Calculated properties

crystal; system; functional; remark; result
bare TiN(100); "reaction OctSH → C8H17S* + H* (by S-H scission, with the H going to the surface's N; OctSH = 1-octanethiol), 1.78 nm² cell, gas at 10 Pa"; transition-state theory on optB88-vdW//r²SCAN+rVV10; "r2SCAN+rVV10 missed its lab check on sticking probabilities; the product can fall back, so it assumes a further step that takes 1 s"; "log10 of the net rate per site in s⁻¹, ignoring competing reactions (150 °C) -1.0; log10 of the net rate per site in s⁻¹, ignoring competing reactions (250 °C) -1.8; log10 of the net rate per site in s⁻¹, ignoring competing reactions (350 °C) -4.0; log10 of the net rate per site in s⁻¹, ignoring competing reactions (450 °C) -5.6"
Ag3/Ag(111); non-reacted adsorption configuration; r²SCAN+rVV10; this method missed its lab check; energy of the heaped or upright form less the flat-lying form 0.81 eV
WCl5 on the hydroxylated (0001) surface of hexagonal La2O3 carrying 10.0 OH groups per nm²; molecular adsorbate, areal density 0.83 nm⁻²; HSE06-D3//r²SCAN+rVV10; "not checked against measurements; one of several forms of this termination; the surface is metastable, as it has a lower form; a bond of the surface opens"; adsorption energy (negative if bound) -5.00 eV
CF2 adsorbed on the hydroxylated (10-10) surface of wurtzite ZnO carrying 3.0 terminal OH, 3.0 bridging OH and 3.0 H2O per nm²; coverage 0.75 per nm², reacted: CHF2 (with H from the surface, on O); r²SCAN+rVV10; "not checked against measurements; other products may be lower"; reactive adsorption energy from the gas (negative if exothermic) -3.19 eV
Mo(110) (clean surface); "MoO2Cl2 adsorbed on a full inhibitor layer of C6H6 (bound by C6H6 → C6H5* + ½ H2; 2.6 per nm²), A = 1.54 nm² per cell"; transition-state theory on r²SCAN+rVV10; "not checked against measurements; it binds more strongly between the inhibitors; with estimated vibrations"; "Arrhenius activation energy of molecular desorption (400 °C) 1.52 eV; log10 of the prefactor of molecular desorption in s⁻¹ (400 °C) 18.2; log10 of the rate constant of molecular desorption in s⁻¹ (250 °C) 3.5; log10 of the rate constant of molecular desorption in s⁻¹ (400 °C) 6.8; log10 of the rate constant of molecular desorption in s⁻¹ (550 °C) 8.9"
amorphous Ga-Zn oxide (Ga:Zn = 1:1); "O atom (neighbours Ga at 1.88 Å (which has 4 O), Ga at 1.91 Å (4 O), Zn at 2.13 Å (4 O), Zn at 2.28 Å (4 O); 2.75 Å from the defect) at interstitial H (charge -1; as H on metal; nearest metals Zn at 1.6 Å, Ga at 2.6 Å, Zn at 2.6 Å, Zn at 3.0 Å and Ga at 3.1 Å)"; LAK ΔSCF on r²SCAN geometries; "not checked against measurements; a learned potential made the glass; usually not the lowest form at this charge; without the cell's charged background, about 0.2 eV higher per unit of positive charge"; core-level O 1s binding-energy shift (relative to its element's mean in the defect-free film) -0.16 eV
a free-standing (112) film of 10 cation layers cut from anatase (I41/amd) TiO2; bare; r²SCAN+rVV10; not checked against measurements; "surface energy (mean of both faces) 1.2 J/m²; magnitude of the difference between its faces' vacuum levels 0.01 eV"
Al(N(CH3)2)2(dmap) adsorbed on Al/Ni-terminated NiAl(110); dmap: 1-dimethylamino-2-propoxide; rev-vdW-DF2; this method missed its lab check on binding energies; "harmonic free energy of adsorption at 10 Pa (200 °C) -0.81 eV; harmonic free energy of adsorption at 10 Pa (300 °C) -0.46 eV; harmonic free energy of adsorption at 10 Pa (400 °C) -0.12 eV"